First-principles data

r2SCAN+rVV10 gives an isolated Ir adatom at a close-packed step edge of Cu(100) (remark: this method missed its lab check on barriers; the adatom is metastable, as it's lower once it enters or rearranges the surface) a hopping activation energy on the upper side of the step, on the terrace of 1.146 eV, an activation energy for adatom hopping along the foot of the step of 0.605 eV, an energy barrier for an adatom at the upper step edge to hop down to the lower terrace of 1.784 eV, a Schwoebel barrier for hopping over the step edge (descent saddle less terrace saddle) of 0.636 eV, a step-descent barrier by exchange, from the upper step edge of 0.464 eV and a Schwoebel barrier for exchange at the step edge (descent saddle less terrace saddle) of -0.685 eV. RPBE predicts that a single Rh adatom at an A-type step on Rh(111) with Cu in every other edge site (remark: the same calculation in r2SCAN+rVV10 missed its lab check on barriers; the added element's arrangement is assumed) has a hopping activation energy on the upper side of the step, on the terrace of 0.168 eV, an activation energy for adatom hopping along the foot of the step of 0.757 eV, an energy barrier for an adatom at the upper step edge to hop down to the lower terrace of 0.851 eV, a Schwoebel barrier for hopping over the step edge (descent saddle less terrace saddle) of 0.716 eV, a step-descent barrier by exchange, from the upper step edge of 0.376 eV and a Schwoebel barrier for exchange at the step edge (descent saddle less terrace saddle) of 0.241 eV. RPBE gives a single Ru adatom at a B step (with a triangular microfacet), with Ti in every third site of its edge, of Ru(0001) (remark: the same calculation in r2SCAN+rVV10 missed its lab check on barriers; the adatom is metastable, as it's lower once it enters or rearranges the surface; functionals disagree on its spin; the added element's arrangement is assumed) a hopping activation energy on the upper side of the step, on the terrace of 0.723 eV, an activation energy for adatom hopping along the foot of the step of 0.489 eV, an energy barrier for an adatom at the upper step edge to hop down to the lower terrace of 0.936 eV, a Schwoebel barrier for hopping over the step edge (descent saddle less terrace saddle) of 0.161 eV, a step-descent barrier by exchange, from the upper step edge of 0.304 eV and a Schwoebel barrier for exchange at the step edge (descent saddle less terrace saddle) of -0.471 eV. r2SCAN+rVV10 gives a single Ir adatom at an A-type step on Ir(111) with Ge in every other edge site (remark: this method missed its lab check on barriers; the adatom is metastable, as it's lower once it enters or rearranges the surface; it may sink or react before it hops; the added element's arrangement is assumed) a hopping activation energy on the upper side of the step, on the terrace of 0.299 eV, an activation energy for adatom hopping along the foot of the step of 1.098 eV, an energy barrier for an adatom at the upper step edge to hop down to the lower terrace of 0.073 eV, a Schwoebel barrier for hopping over the step edge (descent saddle less terrace saddle) of -0.290 eV, a step-descent barrier by exchange, from the upper step edge of 0.073 eV and a Schwoebel barrier for exchange at the step edge (descent saddle less terrace saddle) of -0.290 eV.